NaNiV3O9 (#40)
functional: DFT-PBEsol
mass density: 2.95 g/cc

Sc5SiN5 (#123)
functional: DFT-r2SCAN
mass density: 4.21 g/cc
E_hull (compound itself excluded from the hull): 114 meV per atom
cohesive energy (E_coh): 6.30 eV/atom
N(EF): 0.14 per eV per atom